{"compound": "Cs2ScAlS4", "space_group": "C2", "method": "r²SCAN+rVV10", "net spin moment [Bohr magnetons per atom]": 0.00}
{"compound": "KLaMg2Pb2", "space_group": "P4/nmm", "method": "r²SCAN", "net spin moment [Bohr magnetons per atom]": 0.00}
{"compound": "Y2InS4", "space_group": "Fd-3m", "method": "r²SCAN", "net spin moment [Bohr magnetons per atom]": 0.00}
{"compound": "U4Ru7As6", "space_group": "Im-3m", "method": "GGA-PBE", "net spin moment [Bohr magnetons per atom]": 0.00}
{"compound": "NaCuMnO4", "space_group": "C2/m", "method": "r²SCAN+U", "remark": "the magnetic order is undecided", "net spin moment [Bohr magnetons per atom]": 0.14}
{"compound": "Ba4PbBiO8", "space_group": "P2/m", "method": "r²SCAN", "net spin moment [Bohr magnetons per atom]": 0.00}
{"compound": "Mn2VO6", "space_group": "P42/mnm", "method": "B3LYP", "net spin moment [Bohr magnetons per atom]": 0.00}
{"compound": "CaZnF4", "space_group": "P2/c", "method": "r²SCAN", "net spin moment [Bohr magnetons per atom]": 0.00}
{"compound": "LaScAl2O6", "space_group": "C2/c", "method": "GGA-PBE", "net spin moment [Bohr magnetons per atom]": 0.00}
{"compound": "CsLiHgS2", "space_group": "Cmme", "method": "r²SCAN", "net spin moment [Bohr magnetons per atom]": 0.00}
{"compound": "SrPdSi3", "space_group": "I4mm", "method": "r²SCAN", "net spin moment [Bohr magnetons per atom]": 0.00}
{"compound": "Rb4Ag2Ti3F20", "space_group": "I-4m2", "method": "r²SCAN+U", "net spin moment [Bohr magnetons per atom]": 0.00}
{"compound": "Ag2Sr9As2S7", "space_group": "R-3m", "method": "GGA-PBE", "net spin moment [Bohr magnetons per atom]": 0.00}
{"compound": "Y3Mg3AlSi2", "space_group": "P-62m", "method": "r²SCAN", "net spin moment [Bohr magnetons per atom]": 0.00}
{"compound": "Ti6OsAs", "space_group": "Pm-3", "method": "GGA-PBE", "net spin moment [Bohr magnetons per atom]": 0.00}
{"compound": "Zn2BeMoN4", "space_group": "Pc", "method": "r²SCAN+rVV10", "net spin moment [Bohr magnetons per atom]": 0.00}
{"compound": "Li2CuSb", "space_group": "P63/mmc", "method": "r²SCAN+rVV10", "net spin moment [Bohr magnetons per atom]": 0.00}
{"compound": "Ba3Sc4O9", "space_group": "R-3", "method": "GGA-PBE", "net spin moment [Bohr magnetons per atom]": 0.00}
{"compound": "CsRb3AuI3", "space_group": "Pm-3m", "method": "r²SCAN+rVV10", "net spin moment [Bohr magnetons per atom]": 0.00}
{"compound": "Li4BeN2", "space_group": "Pnnm", "method": "GGA-PBE", "net spin moment [Bohr magnetons per atom]": 0.00}
{"compound": "Tl3SnF5", "space_group": "I4", "method": "GGA-PBEsol", "net spin moment [Bohr magnetons per atom]": 0.00}
{"compound": "Dy2SiTe", "space_group": "Pm", "method": "r²SCAN", "remark": "4f moments left out", "net spin moment [Bohr magnetons per atom]": 0.00}
{"compound": "LiNi3Fe2O8", "space_group": "R-3m", "method": "r²SCAN+U", "net spin moment [Bohr magnetons per atom]": 0.00}
{"compound": "Eu(OH)Cl", "space_group": "P3m1", "method": "r²SCAN+rVV10", "net spin moment [Bohr magnetons per atom]": 1.75}
{"compound": "K2HgSnTe4", "space_group": "I-42m", "method": "r²SCAN", "net spin moment [Bohr magnetons per atom]": 0.00}
{"compound": "NdOs2Si2", "space_group": "I4/mmm", "method": "GGA-PBE", "remark": "4f moments left out", "net spin moment [Bohr magnetons per atom]": 0.00}
{"compound": "BeB7", "space_group": "C2/m", "method": "r²SCAN+rVV10", "net spin moment [Bohr magnetons per atom]": 0.00}
{"compound": "Mn3O5(OH)", "space_group": "Pmn21", "method": "r²SCAN+U", "net spin moment [Bohr magnetons per atom]": 1.00}
{"compound": "ZrPb2", "space_group": "P6222", "method": "r²SCAN", "net spin moment [Bohr magnetons per atom]": 0.00}
{"compound": "Hf4NiPd", "space_group": "P4/nbm", "method": "GGA-PBE", "net spin moment [Bohr magnetons per atom]": 0.00}
{"compound": "HAsO3", "space_group": "Cm", "method": "r²SCAN+rVV10", "net spin moment [Bohr magnetons per atom]": 0.00}
{"compound": "KLi4Br5", "space_group": "Cc", "method": "r²SCAN+rVV10", "net spin moment [Bohr magnetons per atom]": 0.00}